Calculated properties

Al1.75Co0.25O3 (R-3c), random alloy
functional: r²SCAN
average aluminum–oxygen nearest-neighbour (NN) separation: 1.91 Å
average cobalt–oxygen nearest-neighbour (NN) separation: 1.92 Å

Cu2CdGeTe1.5Se2.5 (No. 121), random solid solution
functional: r²SCAN+rVV10
average copper–tellurium nearest-neighbour (NN) separation: 2.55 Å
average copper–selenium nearest-neighbour (NN) separation: 2.41 Å
average cadmium–tellurium nearest-neighbour (NN) separation: 2.80 Å
average cadmium–selenium nearest-neighbour (NN) separation: 2.67 Å
average germanium–tellurium nearest-neighbour (NN) separation: 2.60 Å
average germanium–selenium nearest-neighbour (NN) separation: 2.42 Å